DFT results

| formula | system | theory | remark | result |
|---|---|---|---|---|
| reaction AlCpCl* → AlCl* + (Cp)* on Al-terminated θ-CuAl2(001) | - | r2SCAN+rVV10//rev-vdW-DF2 | this method puts whole depositions too far uphill | ΔE of reaction with adsorbates at infinite separation 0.16 eV |
| elementary step MoF$_{3}$* + * → MoF$_{2}$* + F* on Mo$_{5}$Si$_{3}$(110) with Si termination | - | rev-vdW-DF2 | this method puts whole depositions too far uphill | ΔE of reaction with adsorbates at infinite separation -0.34 eV |
| ligand loss from Al(N(CH$_{3}$)$_{2}$)2Cl* to give Al(N(CH$_{3}$)$_{2}$)Cl* and N(CH$_{3}$)$_{2}$* on aluminum/cobalt-terminated CoAl(110) | - | optB88-vdW//rev-vdW-DF2 | this method puts whole depositions too far uphill | ΔE of reaction with adsorbates at infinite separation 0.20 eV |
| amorphous carbon-doped silicon oxide (SiCOH) with a methyl/Si molar ratio of one third (represented by Si$_{30}$C$_{10}$O$_{55}$H$_{30}$) | reaction Si-CH3 + HCl → Si-Cl + CH4 of one molecule with one Si-CH3 bond, site selected as typical, Si–C distance 1.84 Å, first shell of 3 O and 1 C for the attacked Si, 3 H and 1 Si for the leaving C, Si–C–neighbor angles 107°, 113°, 114° | rev-vdW-DF2 on r2SCAN+rVV10 geometries | the same calculation in r2SCAN+rVV10 missed its lab check on reaction energies; the glass is a bond-switching model | ΔE$_{r}$ (free gas + empty glass → reacted glass + free gaseous byproduct, < 0 if favorable) -0.93 eV |
| the reaction MoO(NH)(OH)* + H* → MoO(NH)* + H2O* on Mo/N-terminated β-Mo2N(001) | - | optB88-vdW//rev-vdW-DF2 | this method puts whole depositions too far uphill | ΔE of reaction with adsorbates at infinite separation 0.62 eV |
| surface reaction SiHOH_ads → SiOH_ads + H_ads on single-crystal Mo(111) | - | optB88-vdW//rev-vdW-DF2 | not checked against measurements | ΔE of reaction with adsorbates at infinite separation -0.24 eV |
| reaction cyclo[C(CH3)(SiCl2)CHCHCHCH]* → (MeCp)* + SiCl2* on Si-terminated ZrSi2(021) (axes c < a < b) | - | r2SCAN+rVV10//rev-vdW-DF2 | not checked against measurements | ΔE of reaction with adsorbates at infinite separation -0.57 eV |
| BN* → B* + N* step on Si-terminated RhSi(011), a MnP-type structure indexed with b < a < c | - | RPBE//rev-vdW-DF2 | not checked against measurements | ΔE of reaction with adsorbates at infinite separation 1.98 eV |